Computed values

a free-standing (001) film of 6 cation layers cut from polar orthorhombic (Pca21) HfO2, polar axis c, 1×2 cell, with 2 × (OH⁻ added on the positive face and H⁺ added on the negative face), doped with 2 Nd for Hf and 1 O vacancy per 52 Å² cell, dopants in the outermost cation layer at the polarization's positive face; LDA on r2SCAN+rVV10 geometries (remark: not checked against measurements; sensitive to the arrangement of H); change on doping in the vacuum-level step (polarization's positive face minus polarization's negative face) -0.43 eV
the reaction Ir(EtCp)(cod)* → Ir(cod)* + (EtCp)* on Ir(111) precovered with 3.7 NH per nm², 1.61 nm² cell, cod: 1,5-cyclooctadiene; optB88-vdW//rev-vdW-DF2 (remark: the same calculation in rev-vdW-DF2 missed its lab check on clean surfaces' barriers; the search may have missed a lower arrangement of the layer; the saddle is mainly another motion than the bond's breaking); activation barrier from the adsorbed reactant 1.39 eV
a Si vacancy with added 2 H near the interface of Si3N4 on Si(001), 3.8 Å into the Si from interface 1; HSE06 (remark: one site in one model; this method missed its lab check); isotropic Si-29 hyperfine coupling of the atom with the most spin (charge state +1) -273.4 MHz
boron nitride [F-43m], Si_N at the (111) intrinsic stacking fault, q = -1; r2SCAN (remark: not checked against measurements); segregation energy (on the site nearest the fault plane, negative if bound, from the side of the polar fault on which the guest's energy is lower) -0.180 eV
bare Ag(111), reaction SiMe3(NMe2) → SiMe3* + NMe2* (dissociative adsorption), 1.15 nm² cell; r2SCAN+rVV10 (remark: not checked against measurements); adsorption energy before reaction (negative if bound) -0.87 eV; reaction energy (from the separated reactants to the product) 0.58 eV
Ta in place of one Cu atom 3.6 Å below the Cu(100) surface; RPBE on rescaled rev-vdW-DF2 geometries (remark: the same calculation in rev-vdW-DF2 missed its lab check on pure metals); substitution energy (Ta taken from solid Ta, Cu returned to solid Cu) 1.17 eV; segregation energy (from the like site 5.4 Å deep, negative if this site is favored) 0.10 eV
(301)-oriented diplatinum silicide surface [I4/mmm], outer planes as cut: Si/Pt/Pt/Si at depths of 0.0/0.3/1.0/1.3 Å, axes: 4.0 × 4.0 × 6.0 Å; optB88-vdW//rev-vdW-DF2 (remark: not checked against measurements); surface energy (at mid-range chemical potentials) 1.7 J/m²
β-Si3N4(0001) surface terminated with 6.0 Si-H and 6.0 NH groups per nm², reaction N-H* + HfCl4 → N-HfCl3* + HCl, 1.50 nm² periodic slab model; r2SCAN+rVV10; Bader charge of the reacting N atom at the transition state -2.10 e; Bader charge of the reacting H atom at the transition state 0.36 e; Bader charge of the reacting Hf atom at the transition state 2.43 e; Bader charge of the reacting Cl atom at the transition state -0.45 e
Zr at the coincidence interface of Ru(0001) with β-Si3N4(0001), substituting on the most compressed Ru site, one solute atom per 1.58 nm², matched at 25:3 surface cells, rotated by 30°, Si3N4 strained by 2.6% and 2.6%; r2SCAN (remark: not checked against measurements; an idealized interface, with no sites tried inside the Si3N4); segregation energy from a substitutional site in bulk Ru (negative if bound) -0.92 eV
Langmuir–Hinshelwood step TiCl2* + H* → TiCl* + HCl* on the Al-terminated (110) face of γ-TiAl; harmonic transition-state theory on RPBE//rev-vdW-DF2 (remark: may include the slab's own magnetism); log10 of the forward rate constant in s⁻¹ (200 °C, per site at unit coverages) -9.1; log10 of the forward rate constant in s⁻¹ (300 °C, per site at unit coverages) -5.0; log10 of the forward rate constant in s⁻¹ (400 °C, per site at unit coverages) -2.1
clean (110) surface of molybdenum, C atom (bonded to 3 H and Al, and to Mo of the surface; one of 3 alike) of intact adsorbed AlMe3, adsorbate coverage of 0.89 per nm²; r2SCAN ΔSCF on r2SCAN+rVV10 geometries (remark: its lab check passed, but had no case like this; at best metastable, as a reacted form is lower); core-level C 1s binding energy (from the Fermi level, calibrated to one measured line) 283.46 eV
Ta [Im-3m], free-standing 0.98 nm diameter [111] nanowire, 12 atoms per repeat; RPBE on rescaled r2SCAN geometries (remark: not checked against measurements); excess energy over the bulk crystal (0 K) 1.121 eV/atom; excess energy per nominal surface area (0 K) 2.39 J/m²
H-atom loss on electron ionization of gaseous TiH2F2 (products: TiHF2⁺ + H + 2 e⁻); ωB97M-V//ωB97X-D3(BJ) (remark: not checked against measurements); thermochemical threshold energy at 0 K 11.38 eV
F⁻ production by DEA to gas-phase SiF3I with SiF2I as the neutral fragment; PBE0-D3(BJ)//ωB97X-D3(BJ) (remark: not checked against measurements); thermochemical threshold energy at 0 K 3.24 eV
polar orthorhombic (Pca21) ZrO2 with Lu on 6.25% of the cation sites and compensating vacancies on 1.56% of the O sites, (111) epitaxial film, -2% biaxial strain, alloy modeled by one Zr30Lu2O63 SQS; r2SCAN+rVV10; volume per cation site 33.40 Å³; mean polar displacement of the anions from their fluorite sites 0.282 Å; mean in-plane stress (positive if tensile) -7.7 GPa
SiO2 on the polar faces of 4H-SiC (model 4), C atom (bonded to 1 N at 1.56 Å and 3 Si at 1.93 to 1.95 Å; bonded to the added N; 1.3 Å into the 4H-SiC from the interface at the Si face (0001) of 4H-SiC) at a C dangling bond (backed by three C, a C on a Si site of the top layer) with N in place of the C (charge 0; 0.9 Å into the 4H-SiC from the interface at the Si face (0001) of 4H-SiC) in a stack; HSE06 (remark: one small model of the interface); intrinsic-atomic-orbital (IAO) charge of C (ground state) -0.68 e
A15 Nb3Si [Pm-3n], r2SCAN-optimized geometry; HSE06 + Boltzmann transport with a constant mean free path (remark: not checked against measurements; the lattice has imaginary phonons at 295 K in one or more functionals); transverse orbital magnetoresistance Δρ/ρ (averaged over three axes, with field times mean free path at 100 T nm) 2.7 %; transverse orbital magnetoresistance Δρ/ρ (averaged over three axes, with field times mean free path at 1000 T nm) 50 %; longitudinal orbital magnetoresistance Δρ/ρ (averaged over three axes, with field times mean free path at 100 T nm) 1.3 %; longitudinal orbital magnetoresistance Δρ/ρ (averaged over three axes, with field times mean free path at 1000 T nm) 18 %
H-terminated Si(001)-(2×1) apart from the reaction site, with one As atom in the nearest equivalent top-layer site not bonded to the reaction site, reaction Ge2H6(g) → GeH3* + GeH3* (dissociative adsorption) at the two atoms of one dimer (bare Si and bare Si), As without H, 2.36 nm² supercell; r2SCAN+rVV10; zero-point correction to the adsorption energy before reaction 0.01 eV; zero-point correction to the reaction energy (from the separated reactants to the product) 0.03 eV
gas-phase reaction InH2(OMe) → InH3 + HCHO; PBE0-D3(BJ) (remark: not checked against measurements; the saddle lies below the separated products); activation enthalpy at 298 K (one step) 119.9 kJ/mol; activation entropy at 298 K and 1 bar (one step) -9 J/(mol K)
V_O in TaN(001)/a-HfO2/TaN(001) with 4.8 additional O/nm², N = 8.0×10¹³ cm⁻², a-HfO2 site coordinated to 3 Hf, 3.8 Å from the electrode's outermost plane at interface 2; HSE06 (remark: one site in one model; includes a wider rearrangement of the stack; only its sign was checked against measurements); shift of the electron barrier (positive if the effective work function rises) -0.23 eV
amorphous InGaZnO4 of low density (5.24 g/cm³), O atom (bonded to 2 In and 1 Ga; to 2 In, 1 Ga and 1 Zn without the defect; 3.48 Å from the defect) at an O vacancy (charge 0; the missing O was bonded to 1 Ga and 2 Zn; nearest metals Zn at 1.4 Å, Zn at 1.6 Å, Ga at 1.6 Å, Zn at 3.5 Å and Ga at 3.6 Å); HSE06 on r2SCAN geometries (remark: such values missed their lab check; a learned potential made the glass); quadrupole coupling C_Q of ¹⁷O 3.38 MHz
substitutional O at a top-layer Si site of the Si-terminated tetragonal WSi2(112) surface, O does not stay on-site when relaxed; BEEF-vdW on rescaled rev-vdW-DF2 geometries (remark: the same calculation in rev-vdW-DF2 missed its lab check on pure metals); substitution energy (O taken from gaseous H2O minus H2, Si returned to solid Si) -0.05 eV; segregation energy (from the like site 4.4 Å deep, negative if this site is favored) -3.64 eV
bare NiAl(110), surface Al atom (bonded to 6 Ni and 4 Al, and to C of the adsorbate; level with the adsorbate-free surface's top heavy atom; one of 2 alike) beside intact adsorbed CF, coverage 1.08 per nm²; r2SCAN ΔSCF on r2SCAN+rVV10 geometries (remark: its lab check passed, but had no case like this; its calibration, in a metal, may not carry over; at best metastable, as a reacted form is lower); core-level Al 2p3/2 binding energy (from the Fermi level, calibrated to one measured line) 72.53 eV
amorphous gallium-zinc oxide (1:1 Ga:Zn), O atom (bonded to 2 Ga and 2 Zn; 2.77 Å from the defect) at an O vacancy holding one H (charge -1; as H on metal; the missing O was bonded to 2 Ga and 2 Zn; nearest metals Ga at 1.3 Å, Zn at 1.8 Å, Zn at 2.1 Å, Zn at 3.2 Å and Zn at 3.4 Å); r2SCAN (remark: such values missed their lab check; a learned potential made the glass; metals trap two of the electrons, and in HSE06 such forms are almost never as stable as charge +1); quadrupole coupling C_Q of ¹⁷O -3.13 MHz; field-gradient asymmetry η 0.56